Simulation summary

When palladium replacing magnesium in MgVO3 [Cmcm] (1 in 6) is calculated with r2SCAN, the unit-cell parameter a is 5.304 Å, the lattice parameter b is 10.29 Å, the lattice parameter c is 5.172 Å, the mean dopant–neighbour distance over the 5 closest atoms is 2.344 Å and the change in average atomic volume is 1.777 %.

We ran PBEsol0 on cobalt replacing cadmium in wurtzite cadmium(II) telluride (1 in 18) and found that its net spin magnetic moment per cell is 3 Bohr magnetons and its largest single-site spin moment (m_max) is 2.490 Bohr magnetons.